DFT results

Q: What does DFT-LDA give for 6-layer WSe$_2$ in AbA BcB CaC BcB CaC AbA stacking (stacking listed bottom to top, anions in uppercase) (remark: not checked against measurements)?
A: The lattice parameter fixed to that of the isolated monolayer is 3.252 Å, the dipole potential step (upper vacuum relative to lower vacuum) is -199.7 mV and the out-of-plane 2D polarization (positive upward) is -1.768 pC/m.

Q: What does r2SCAN meta-GGA give for a one-layer CuInP$_2$Se$_6$ sheet adopting the CuInP$_2$S$_6$ structure (+2% equibiaxial strain, geometry optimization from a polar initial guess, dipole moment upward) (remark: not checked against measurements)?
A: The lattice constant is 6.576 Å, the distance between the top and bottom atomic planes is 3.49 Å, the out-of-plane 2D polarization (positive upward) is 3.4 pC/m, the electrostatic potential difference (top vacuum minus bottom vacuum) is 0.384 V and the mean in-plane 2D stress, positive if tensile is 1.45 N/m.